With r2SCAN+rVV10, we obtain for Ca<sub>2</sub>Bi<sub>4</sub>O<sub>7</sub>I<sub>2</sub> (Cmm2) a formation enthalpy of -1.67 eV per atom.
With DFT (r2SCAN), we obtain for AuIn<sub>3</sub>Bi (R3m) a calculated band gap E<sub>g</sub> of 0.00 eV.